First-principles data

When the In–Be complex (In_Ga–Be_i) in wurtzite gallium(III) nitride (P63mc, hexagonal) (charge +2, atom: N with 1 Be at 1.63 Å, 3 Ga at 2.02 to 2.03 Å and 1 In at 2.21 Å, 1.6 Å from the defect) is calculated with PBEsol ΔSCF on r²SCAN geometries (remark: such values missed their lab check), the N 1s core-level shift (CLS) referenced to the ideal bulk crystal is 1.20 eV.
When an N atom (bonded to 2 C and Si, and to Si of the surface; N-C 1.51 to 1.52 Å, N-Si 1.93 Å, N-surface Si 1.86 Å) of intact adsorbed SiH2(NEt2)2 on clean (0001) surface of β-Si3N4 (coverage 0.67 per nm²) is calculated with HSE06 ΔSCF on r²SCAN+rVV10 geometries (remark: not checked against measurements; the surface is metastable, as it has a lower form; partly dissociated, with a bond stretched by over 18%; at best metastable, as a reacted form is lower), the N 1s binding energy shift with respect to N bonded to 2 C and Si in vapour-phase SiH2(NEt2)2 is 1.65 eV.
We ran r²SCAN ΔSCF on r²SCAN+rVV10 geometries on an N atom (bonded to 2 C and Hf) of intact adsorbed HfCp(NMe2)3 on bare Ta(110) (coverage 0.81 per nm²) (remark: not checked against measurements; partly dissociated, with a bond stretched by over 18%; the hole is probably overscreened in this small cell; a charge-transfer final state, so the main line may lie higher) and found that its core-level N 1s binding-energy shift (relative to N bonded to 2 C and Hf in gaseous HfCp(NMe2)3, a mean over 3 such atoms, after adding the adsorbate-free surface's work function) is 0.25 eV and its final-state (screening) part of the N 1s shift (relative to N bonded to 2 C and Hf in gaseous HfCp(NMe2)3, a mean over 3 such atoms, after adding the adsorbate-free surface's work function) is -1.72 eV.
When an N atom (in C4H13N2Si; bonded to 2 C and Si, and to Hf of the surface) of reacted SiH(NMe2)3 (split into C4H13N2Si (on Hf and O) and C2H6N (on Hf)) on bare monoclinic HfO2(001) (coverage 0.95 per nm²) is calculated with r²SCAN ΔSCF on r²SCAN+rVV10 geometries (remark: not checked against measurements; the surface is metastable, as it has a lower form; other products may be lower), the N 1s core-electron binding energy shift (ΔCEBE) from N attached to 2 C and one Si in gaseous (Me2N)3SiH is 0.71 eV, the initial-state contribution to ΔEB(N 1s), referenced to the N site with one Si and 2 C neighbors in HSi[N(CH3)2]3(g) is 2.08 eV and the ΔEFS, final-state part of the N 1s CLS referenced to N bound to 2 C and Si in gaseous HSi(NMe2)3 is -1.37 eV.
When an N atom (in C6H18N3Sn; bonded to 2 C and Sn, and to Ge of the surface; one of 2 alike) of the adsorbed product of the step Sn(NMe2)4 → Sn(NMe2)3* + NMe2* on clean Ge(100)-p(2×2) surface with asymmetric dimers (coverage 0.78 per nm²) is calculated with r²SCAN ΔSCF on r²SCAN+rVV10 geometries (remark: not checked against measurements; the product may have lower forms), the N 1s core-level shift relative to N bonded to 2 C and Sn in gas-phase Sn(NMe2)4 is 0.65 eV, the initial-state component of the N 1s chemical shift with respect to N with one Sn and 2 C neighbours in tetrakis(dimethylamido)tin(IV) vapour is 2.89 eV and the relaxation contribution to the N 1s BE shift relative to N bonded to 2 C and Sn in the free Sn(NMe2)4 molecule is -2.24 eV.
We ran PBEsol ΔSCF on r²SCAN+rVV10 geometries on an N atom (in NH; bonded to H, and to C and Si of the surface; accepting an H bond from O, donating an H bond to O) of reacted NH (turned into CH4N (with CH3 from the slab, on Si)) on α-cristobalite SiO2(101) with 2.4 OSiMe3 and 2.4 OH per nm² (coverage 0.61 per nm²) (remark: not checked against measurements; one of several forms of this termination; other products may be lower) and found that its ΔEB(N 1s) relative to N bound to 3 H in NH3(g) is -1.93 eV.
When an N atom (bonded to 2 Ga at 1.87 to 1.98 Å and 2 Al at 1.92 to 1.94 Å; 3.3 Å from the defect's centre; 4.1 Å into the Al0.25Ga0.75N from the interface at the Ga face (0001) of Al0.25Ga0.75N) at an N vacancy (charge +3; 4.0 Å into the Al0.25Ga0.75N from the interface at the Ga face (0001) of Al0.25Ga0.75N) in a stack of Al2O3/Al0.25Ga0.75N(0001) is calculated with r²SCAN ΔSCF on HSE06 geometries (remark: atoms' shifts narrowly missed their lab check; one small model of the interface; the glass has partly ordered), the ΔEB(N 1s) with respect to the mean EB inside the Al0.25Ga0.75N without the defect is 1.29 eV.